DFT results

Compound & Symmetry & System & Method & Remark & Result \\
\hline
Pt$_3$SeS$_5$ & R3, No. 146 & free-standing 2D crystal, 2 layers & PBE+D3(BJ) & - & cleavage energy 0.63 J/m2 \\
rock-salt MgS & - & neutral Cu$_\text{i}$ defect, 32-atom cell, Mg-rich & MACE-MPA-0 (machine-learned potential) & - & defect formation energy 2.24 eV \\
Ga$_2$NP & P3m1, No. 156 & C$_\text{N}$ defect, 1 in 9 & DFT-PBE & - & density of states within about 0.4 eV of the Fermi level 0.102 states/eV per atom \\
chromium aluminum arsenide (Cr$_2$AlAs) & P2$_1$, No. 4 & (100) surface plane, 9.3 Å film & DFT-PBEsol & doubtful & density of states within about 0.2 eV of the Fermi level 0.762 states/eV per atom; spin polarisation near the Fermi level 5.99 %; largest spin moment on one atom 2.317 μB \\